Calculated properties

adsorbed NH₃ on Mo(321) with preadsorbed F at 7.2 atoms/nm², 1.11 nm² surface supercell / rev-vdW-DF2 / net charge of the adsorbed species by Bader analysis: 0.11 e / work function change upon adsorption, ΔΦ: -0.61 eV / ω_max of the adsorbate (harmonic): 3416 cm^-1
bare Ta(110) substrate, ordered monolayer of the thiol C10H5F17S (R-SH → RS* + ½ H2, R = 1H,1H,2H,2H-perfluorodecyl), molecular coverage 3.72 nm⁻², 2 per periodic cell / rev-vdW-DF2 (remark: this kind of calculation missed its lab check; such tilts were far too large) / mean chain tilt from the substrate normal: 18 °